Calculated properties

* C6H2F4O2 (P21/c), at 1 GPa: DD-RSH-CAM computed smallest direct gap 6.613 eV
* GaAl4N5 (I4/m), -1.5% uniaxial strain along [100]: r2SCAN meta-GGA computed smallest direct gap 4.580 eV